Calculated properties

Ca diffusing by the vacancy mechanism in Ta$_2$AlC in P6$_3$/mmc (starting from Ca_Al + V_Al, lowest-energy pair with Ca moved to the Ta site) was studied in r2SCAN (remark: not checked against measurements; an upper bound; activation energies built on it missed their lab check), where its E$_m$ in the (001) plane equals 1.01 eV and its E$_{saddle}$,max (solute hops) − E$_{min}$ (solute–vacancy pair) equals 0.74 eV.
Pt migration by the interstitial mechanism in Ti2CN in I41/amd (an ordered alloy) was studied in r2SCAN (remark: not checked against measurements), where its E$_m$ along [100] equals 1.38 eV, its barrier to long-range 3D migration equals 1.75 eV, its dissolution energy of Pt at the rate-limiting saddle point (reference: bulk platinum) equals 10.58 eV, its relative energy of the true interstitial configuration, referenced to the most stable configuration with the atom on a host site equals 0.92 eV and its migration barrier for purely interstitial diffusion, without occupying a host lattice site equals 0.46 eV.